Computed values

1. tungsten osmium boride (WOsB4) (Pmma, no. 51): GGA-PBE shear modulus of elasticity 256.8 GPa, Young's modulus E 610 GPa
2. tungsten iridium boride (W2Ir3B5) (Imm2, no. 44): r²SCAN shear modulus of elasticity 196.7 GPa, Young's modulus E 491 GPa
3. Y2NiIr (Pmc21), no spin: r²SCAN shear modulus of elasticity 35 GPa, Young's modulus E 94 GPa
4. Mo3N2 (I4/mmm): GGA-PBE shear modulus of elasticity 138 GPa, Young's modulus E 362 GPa
5. PdGa2 intermetallic (Fm-3m, no. 225): r²SCAN shear modulus of elasticity 18 GPa, Young's modulus E 52 GPa
6. gadolinium palladium antimonide (GdPdSb) (P6_3mc, no. 186): r²SCAN shear modulus of elasticity 43 GPa, Young's modulus E 112 GPa
7. YHg intermetallic (Pm-3m, no. 221): r²SCAN shear modulus of elasticity 31 GPa, Young's modulus E 81 GPa
8. TlSnF3 (Pc): r²SCAN+rVV10 shear modulus of elasticity 5 GPa, Young's modulus E 15 GPa
9. barium magnesium orthosilicate (BaMgSiO4) (P6_3, no. 173): r²SCAN shear modulus of elasticity 34 GPa, Young's modulus E 89 GPa
10. Ti4MoAl3 intermetallic (I4/mmm, no. 139): r²SCAN shear modulus of elasticity 54 GPa, Young's modulus E 144 GPa
11. BaMg3SiN4 (P-1): r²SCAN shear modulus of elasticity 67 GPa, Young's modulus E 165 GPa
12. Fe3Se5S (P2/m, no. 10): r²SCAN shear modulus of elasticity 104 GPa, Young's modulus E 246 GPa
13. CaPdF6 (R-3): r²SCAN+rVV10 shear modulus of elasticity 16 GPa, Young's modulus E 42 GPa
14. RhPtBi4 intermetallic (C2/m, no. 12), NSP calculation: r²SCAN shear modulus of elasticity 14 GPa, Young's modulus E 37 GPa
15. NaSiH3 (Cm): r²SCAN shear modulus of elasticity 5.7 GPa, Young's modulus E 15 GPa
16. CoFeO2(OH)2 (P2_1/c, no. 14): r²SCAN+rVV10 shear modulus of elasticity 117 GPa, Young's modulus E 294 GPa